DFT results

When V₅Mo (P3̄m1) is calculated with r²SCAN, the unit-cell edge length a is 4.260 angstrom and the cell parameter along the c axis is 5.201 angstrom.
When Ru₆Ge₂Si (P6̄2m) is calculated with r²SCAN, the unit-cell edge length a is 7.096 angstrom, the cell parameter along the c axis is 2.787 angstrom, the crystal density is 10.66 g/cc, the average nearest-neighbour interatomic distance is 2.528 angstrom and the mean interatomic distance between ruthenium and its 12 nearest neighbouring atoms is 2.701 angstrom.